First-principles data

HSE run on θ-Al2O3 (C2/m), Ni migration by the interstitial mechanism, path: the lowest for long-range travel along one line, charge +2 (remark: a rival form or path lies close; not checked against measurements) finished: activation volume for migration (positive when the barrier increases with pressure) = 1.0 Å3
r²SCAN run on 3C-silicon carbide, Pt_i migration, path: the lowest for long-range travel, charge +2 (remark: a rival form or path lies close; not checked against measurements) finished: activation volume for migration (positive when the barrier increases with pressure) = -4.4 Å3, lowest slope of migration energy vs. tensile biaxial strain in the (001) plane among hop orientations = -117 meV/%, biaxial strain sensitivity of the activation energy for migration, (001) plane, tension positive, signed maximum over orientations = 335 meV/%, smallest signed change in migration barrier per unit tensile strain over all orientations, uniaxial stress along [110] = -120 meV/%, largest (most positive) strain coefficient of the migration energy among orientations, under uniaxial tension along [110] = 305 meV/%
GGA-PBEsol run on zinc-blende InP (F-43m), N migration by the interstitial mechanism, path: the lowest for long-range travel, charge +1 (remark: a change of spin could lower the barrier; a rival form or path lies close; the same calculation in r2SCAN missed its lab check) finished: activation volume for migration (positive when the barrier increases with pressure) = -2.0 Å3, lowest slope of migration energy vs. tensile biaxial strain in the (001) plane among hop orientations = -49 meV/%, biaxial strain sensitivity of the activation energy for migration, (001) plane, tension positive, signed maximum over orientations = 119 meV/%, smallest signed change in migration barrier per unit tensile strain over all orientations, uniaxial stress along [110] = -24 meV/%, largest (most positive) strain coefficient of the migration energy among orientations, under uniaxial tension along [110] = 68 meV/%
HSE run on aluminum arsenide, Zn_i migration, path: the lowest for long-range travel, charge 0 (remark: a rival form or path lies close; not checked against measurements) finished: activation volume for migration (positive when the barrier increases with pressure) = 3.1 Å3, rate of change of the diffusion barrier with equibiaxial tensile strain in the (001) plane = -16 meV/%, smallest signed change in migration barrier per unit tensile strain over all orientations, uniaxial stress along [110] = -49 meV/%, largest (most positive) strain coefficient of the migration energy among orientations, under uniaxial tension along [110] = 34 meV/%
HSE run on cubic yttria (Ia-3), Sb_i migration, path: the lowest for long-range travel, charge -1 (remark: a rival form or path lies close; not checked against measurements) finished: activation volume for migration (positive when the barrier increases with pressure) = -2.7 Å3, lowest slope of migration energy vs. tensile biaxial strain in the (001) plane among hop orientations = -120 meV/%, biaxial strain sensitivity of the activation energy for migration, (001) plane, tension positive, signed maximum over orientations = 218 meV/%, smallest signed change in migration barrier per unit tensile strain over all orientations, uniaxial stress along [110] = -125 meV/%, largest (most positive) strain coefficient of the migration energy among orientations, under uniaxial tension along [110] = 168 meV/%
GGA-PBEsol run on gold, indium–vacancy pair moving on the gold sublattice, path: the lowest for long-range travel (remark: a rival form or path lies close; this method missed its lab check) finished: activation volume for migration (positive when the barrier increases with pressure) = 2.8 Å3, lowest slope of migration energy vs. tensile biaxial strain in the (111) plane among hop orientations = -23 meV/%, biaxial strain sensitivity of the activation energy for migration, (111) plane, tension positive, signed maximum over orientations = -15 meV/%, smallest signed change in migration barrier per unit tensile strain over all orientations, uniaxial stress along [100] = -58 meV/%, largest (most positive) strain coefficient of the migration energy among orientations, under uniaxial tension along [100] = 28 meV/%
GGA-PBEsol run on alpha-titanium, chromium–vacancy pair moving on the titanium sublattice, path: the lowest for long-range travel within one plane (remark: a rival form or path lies close; this method missed its lab check) finished: activation volume for migration (positive when the barrier increases with pressure) = 1.0 Å3, rate of change of the diffusion barrier with equibiaxial tensile strain in the (001) plane = -7 meV/%, smallest signed change in migration barrier per unit tensile strain over all orientations, uniaxial stress along [100] = -31 meV/%, largest (most positive) strain coefficient of the migration energy among orientations, under uniaxial tension along [100] = 42 meV/%
HSE run on zirconium orthosilicate (I41/amd), C_i migration, path: the lowest for long-range travel along one line, charge -2 (remark: a rival form or path lies close; not checked against measurements) finished: activation volume for migration (positive when the barrier increases with pressure) = -8.9 Å3, rate of change of the diffusion barrier with equibiaxial tensile strain in the (001) plane = 268 meV/%, smallest signed change in migration barrier per unit tensile strain over all orientations, uniaxial stress along [100] = 65 meV/%, largest (most positive) strain coefficient of the migration energy among orientations, under uniaxial tension along [100] = 191 meV/%
GGA-PBEsol run on zinc-blende boron arsenide, Br_i migration, path: the lowest for long-range travel, charge -1 (remark: a rival form or path lies close; not checked against measurements) finished: activation volume for migration (positive when the barrier increases with pressure) = 0.0 Å3, lowest slope of migration energy vs. tensile biaxial strain in the (001) plane among hop orientations = -54 meV/%, biaxial strain sensitivity of the activation energy for migration, (001) plane, tension positive, signed maximum over orientations = 109 meV/%, smallest signed change in migration barrier per unit tensile strain over all orientations, uniaxial stress along [110] = -47 meV/%, largest (most positive) strain coefficient of the migration energy among orientations, under uniaxial tension along [110] = 154 meV/%
RPBE run on bcc tantalum metal, palladium–vacancy pair moving on the tantalum sublattice, path: the lowest for long-range travel (remark: the same calculation in PBEsol missed its lab check) finished: activation volume for migration (positive when the barrier increases with pressure) = 2.0 Å3, lowest slope of migration energy vs. tensile biaxial strain in the (110) plane among hop orientations = -36 meV/%, biaxial strain sensitivity of the activation energy for migration, (110) plane, tension positive, signed maximum over orientations = -9 meV/%, strain derivative of the migration barrier for uniaxial stress along [100] (tensile strain positive) = -6 meV/%
r²SCAN run on Si2N2O (Cmc21), Cr migration by the interstitial mechanism, path: the lowest for long-range travel along one line, charge +2 (remark: a rival form or path lies close; not checked against measurements) finished: activation volume for migration (positive when the barrier increases with pressure) = 0.1 Å3